Computed values

hydrogenated amorphous silicon (a-Si:H) containing 10% hydrogen (H₁₂Si₁₀₈ supercell), reaction Si-Si + H2O → Si-OH + H-Si of one molecule with one Si-Si bond, arithmetic mean across 3 typical bonds | r²SCAN on r²SCAN+rVV10 geometries (remark: the same calculation in r2SCAN+rVV10 missed its lab check on reaction energies; a learned potential made the glass; some cells of the glass have a lower form; many such bonds gave no path) | reaction energy ΔE referenced to the isolated molecule and the bare glass, negative if favorable 0.92 eV
reaction Ti(CH3CH(CH3)O)4(NH)* → Ti(CH3CH(CH3)OH)(CH3CH(CH3)O)3N* on N/Ti-terminated TiN(100) | r²SCAN+rVV10//rev-vdW-DF2 (remark: this method puts whole depositions too far uphill) | reaction energy at infinite separation of the adsorbed species 1.24 eV
surface reaction AlFI₂_ads → AlFI_ads + I_ads on NiAl(110), Al/Ni termination | rev-vdW-DF2 (remark: this method puts whole depositions too far uphill; a bond is so stretched that an adsorbate may be little more than its pieces) | reaction energy at infinite separation of the adsorbed species -0.06 eV
the reaction CH3C(CH)CHC(CH2)CH3* + O* → CH3C(C)CHC(CH2)CH3* + OH* on Ru(0001) | optB88-vdW//rev-vdW-DF2 (remark: not checked against measurements) | reaction energy at infinite separation of the adsorbed species 0.30 eV
C₂H₄* → CH₂CH* + H* on Mo(110) precovered with 8.0 O/nm², surface cell area 1.12 nm² | r²SCAN+rVV10//rev-vdW-DF2 (remark: not checked against measurements; the layer rearranges into a higher form than its reference, and a lower one may exist) | reaction energy at infinite separation of the adsorbed species 0.09 eV
hydroxylated m-ZrO₂(1̄11) with 4.5 × 10¹⁴ bridging OH/cm², reaction O-[C3H9Si]* + Zr(NMe2)4 → O-Zr(NMe2)3* + [C3H9Si]NMe2 (Zr(NMe2)4 = tetrakis(dimethylamido)zirconium) at a full inhibitor layer of (dimethylamino)trimethylsilane (bound by SiMe3(NMe2) + H* → SiC3H9* + C2H7N; 3.0 per nm²), less one molecule per cell,, 1.33 nm² supercell | optB88-vdW//r²SCAN+rVV10 (remark: not checked against measurements) | reaction energy to the adsorbed products, relative to the separated reactants -0.39 eV | reaction energy from the separated reactants to the separated products -0.44 eV
surface reaction AlH(CH₃)₂Cl_ads → Al(CH₃)₂Cl_ads + H_ads on RhAl(110), Al/Rh termination | r²SCAN+rVV10//rev-vdW-DF2 (remark: this method puts whole depositions too far uphill; a bond is so stretched that an adsorbate may be little more than its pieces) | reaction energy at infinite separation of the adsorbed species 0.02 eV
dried amorphous SiO₂ with 1.4 × 10¹⁴ free OH/cm² and strained, exposed surface Si, reaction [C4H9S]* + MoCl5 → Cl* + [C4H9S]MoCl4 at a full inhibitor layer of butanethiol (bound by BuSH → C4H9S* + H*; 0.7 per nm²), 1.45 nm² supercell | rev-vdW-DF2//r²SCAN+rVV10 (remark: not checked against measurements; one patch of a glass that a learned potential made; the slab has a lower form) | reaction energy to the adsorbed products, relative to the separated reactants -0.93 eV | reaction energy from the separated reactants to the separated products -0.35 eV
amorphous Al₂O₃ film surface with an areal OH density of 7.2/nm², reaction O-[C4H12NSi]* + MoOF4 → O-MoOF3* + [C4H12NSi]F at a full inhibitor layer of bis(dimethylamino)dimethylsilane (bound by SiMe2(NMe2)2 + H* → SiC4H12N* + C2H7N; 1.8 per nm²), 1.11 nm² supercell | rev-vdW-DF2//r²SCAN+rVV10 (remark: not checked against measurements; one patch of a glass that a learned potential made; other bonds change too; the slab has a lower form) | reaction energy to the adsorbed products, relative to the separated reactants -0.82 eV | reaction energy from the separated reactants to the separated products -0.35 eV
the reaction Ti(CH2)* → Ti* + CH2* on Al-terminated Al3Ti(110) | r²SCAN+rVV10//rev-vdW-DF2 (remark: this method puts whole depositions too far uphill; the program warned about an electronic state) | reaction energy at infinite separation of the adsorbed species 0.57 eV
*AlH₃ → *AlH₂ + *H on Al₃Ta(110) (Al-terminated) | RPBE//rev-vdW-DF2 (remark: this method puts whole depositions too far uphill) | reaction energy at infinite separation of the adsorbed species 0.68 eV
amorphous Si₃N₄ surface with 4.3 NH₂ nm⁻² and 4.3 NH nm⁻², reaction phenol → OPh* + H* (by O-H scission, opening one of the surface's Si-N bonds), 1.16 nm² supercell | r²SCAN+rVV10 (remark: not checked against measurements; its edge-sharing tetrahedra may be unusually reactive; one patch of a glass that a learned potential made; the slab has a lower form) | reaction energy to the adsorbed products, relative to the separated reactants -1.45 eV
BHCl* dissociation to BH* + Cl* at the (111) surface of nickel | rev-vdW-DF2 (remark: not checked against measurements) | reaction energy at infinite separation of the adsorbed species -0.30 eV
clean tungsten (110) surface, reaction [C4H3N]H* + Hf(NMe2)4 → [C4H3N]Hf(NMe2)3* + HNMe2 (Hf(NMe2)4 = tetrakis(dimethylamido)hafnium) at a full inhibitor layer of pyrrole (bound by pyrrole → C4H4N* + ½ H2; 4.7 per nm²), 1.48 nm² supercell | optB88-vdW//r²SCAN+rVV10 (remark: not checked against measurements) | reaction energy to the adsorbed products, relative to the separated reactants -0.35 eV | reaction energy from the separated reactants to the separated products 0.30 eV
elementary step *BN → *B + *N on the Al-terminated (100) surface of RuAl | rev-vdW-DF2 (remark: not checked against measurements) | reaction energy at infinite separation of the adsorbed species 1.43 eV
clean cobalt (0001) surface, reaction [C6H5N]H* + MoO2Cl2 → [C6H5N]MoO2Cl* + HCl at a full inhibitor layer of aniline (bound by aniline → C6H6N* + ½ H2; 2.0 per nm²), 1.47 nm² supercell | rev-vdW-DF2//r²SCAN+rVV10 (remark: not checked against measurements; the separated products may be too high) | reaction energy from the separated reactants to the separated products -1.08 eV
bare (101̄0) surface of wurtzite ZnO, etch step *OH + *OH → *O + H2O(g) (H2O forming from OH and a neighbouring OH; once the site has reacted with 2 HCl), 1.34 nm² surface cell | ωB97M-V//r²SCAN+rVV10 (remark: not checked against measurements; other bonds change too; the initial surface may have a lower form) | reaction energy to the separated products, at the best site found 2.03 eV
the reaction SiHCl2* → SiCl2* + H* on Si-terminated CoSi2(111) | r²SCAN+rVV10//rev-vdW-DF2 (remark: not checked against measurements) | reaction energy at infinite separation of the adsorbed species -0.36 eV
Si(111) with a single hydrogen atom chemisorbed on each first-layer silicon atom, etch step (*Si)GeH2Cl → *SiH + GeHCl(g) (GeHCl leaving), 1.15 nm² surface cell | HSE06-D3(BJ)//r²SCAN+rVV10 with a CCSD(T) cluster correction (remark: r2SCAN+rVV10 missed its lab check on desorption) | energy of reaction to form the isolated products 1.67 eV
SiHI₃* dissociation to SiI₃* + H* at the (111) surface of copper | r²SCAN+rVV10//rev-vdW-DF2 (remark: not checked against measurements) | reaction energy at infinite separation of the adsorbed species -1.20 eV
native copper oxide modeled as Cu₂O(100) with 5.6 bridging OH nm⁻², reaction Mo(MeCp)(CO)2(NO) → Mo(CO)2(NO)* + MeCp* (Mo(MeCp)(CO)2(NO) = dicarbonyl(methylcyclopentadienyl)(nitrosyl)molybdenum), 1.43 nm² supercell | rev-vdW-DF2//r²SCAN+rVV10 (remark: not checked against measurements) | energy change from isolated reactants to adsorbed products, surface annealed 0.97 eV
the reaction Pt(Cp)* → Pt(cyclo[CCHCHCHCH])* + H* on Si-terminated PtSi(011) (axes b < a < c) | r²SCAN+rVV10//rev-vdW-DF2 (remark: this method puts whole depositions too far uphill) | reaction energy at infinite separation of the adsorbed species -0.39 eV
reaction cyclo[CCHCHCHCH]* → cyclo[CCCHCHCH]* + H* on Si-terminated C49-TiSi2(021) (axes a < c < b) | r²SCAN+rVV10//rev-vdW-DF2 (remark: not checked against measurements) | reaction energy at infinite separation of the adsorbed species -0.45 eV
amorphous TiO2 with 4.1 OH per nm², reaction O-H* + MoCl5 → O-MoCl4* + HCl at a full inhibitor layer of trimethoxy(propyl)silane (bound by Si(nPr)(OMe)3 + H* → SiC5H13O2* + CH4O; 2.0 per nm²), 1.46 nm² cell | HSE06-D3(BJ)//r²SCAN+rVV10 (remark: not checked against measurements; one patch of a glass that a learned potential made; the separated products may be too high) | reaction energy from the separated reactants to the separated products -0.10 eV